DFT results

Al$_3$Ga$_3$PSb$_5$ in P3m1, neutral missing Ga atom (site 2 of 3), 36-atom cell, chemical potentials of the pure elements by PBE+D4 (remark: doubtful) -> defect formation enthalpy ΔH$_f$ 1.8 eV
GaInNAs(11$\bar{2}$0) in P3m1, 3.8 Å thick film by DFT (LDA) (remark: doubtful: it includes the strain energy of another functional's geometry) -> E$_{surf}$ 0.7 J/m^2
rocksalt zirconium(III) nitride, neutral H interstitial, in the zirconium-rich limit, using a cell of 54 atoms by DFT-r2SCAN (remark: doubtful) -> defect formation enthalpy ΔH$_f$ 1.5 eV
InAlSc$_4$N$_6$(010) in C2/m, 14.0 Å thick film by DFT-r2SCAN -> E$_{surf}$ 2.8 J/m^2
Zr$_4$VTa$_3$C$_4$N$_4$ in P3m1 by SevenNet-l3i5 (machine-learned potential) -> Hill-averaged shear modulus G$_H$ 96.53 GPa, E$_{Hill}$ 257.6 GPa, stiffness matrix element C11 398.1 GPa, stiffness matrix element C12 173.8 GPa, stiffness matrix element C13 160.9 GPa, stiffness matrix element C33 571.8 GPa
FePI in Pmn2$_1$, neutral antisite Fe on the P sublattice, 24-atom supercell by DFT (LDA) -> largest atomic spin magnetic moment 2.482 Bohr magnetons
spinel cadmium indium oxide in Fd$\bar{3}$m, neutral missing Cd atom, 28-atom cell, chemical potentials of the pure elements by PET-OMat-S (machine-learned potential) -> defect formation enthalpy ΔH$_f$ 5.4 eV
ilmenite-type LiNbO3 in R-3, (11-20) surface, 5.2 Å film by DFT-PBEsol -> ionization potential 7.2 eV
CuTi$_2$ in I4/mmm, Ti-site Mo, 1 in every 18 substituted by DFT-PBEsol -> mean density of states in a window of roughly ±0.4 eV centred on E$_F$ 0.888 states/eV per atom
TiSi$_2$O$_6$ in C222, neutral missing O atom (next to 2 Si), 36-atom supercell by DFT-PBEsol -> average outward breathing displacement of the defect's nearest neighbours -0.309 angstrom, largest displacement of a host atom 0.353 angstrom
CrTiC$_2$(11$\bar{2}$0) in R$\bar{3}$m, 5.9 Å thick film by PET-OMat-S (machine-learned potential) -> E$_{surf}$ 2.5 J/m^2
SnGe2O6 in C2/c, (001) surface, 5.3 Å film by LAK (remark: doubtful: it includes the strain energy of another functional's geometry) -> E$_{surf}$ 1.5 J/m^2
CuPt-ordered GaInP$_2$(11$\bar{2}$0) in R3m, 6.0 Å thick film by DFT (LDA) -> conduction band minimum below the vacuum level 5.0 eV
PbHgTe2 in R3m, sheet, 1 layer by r2SCAN+D3(BJ) -> conduction-band effective mass 0.08 m0
PdSeS(001) in P2$_1$/c, 11.6 Å thick film by DFT-PBEsol -> E$_{surf}$ 0.6 J/m^2
Sb2SeTe2 in Pm, sheet, 2 layers by PBE+D3(BJ) -> cleavage energy 0.4 J/m^2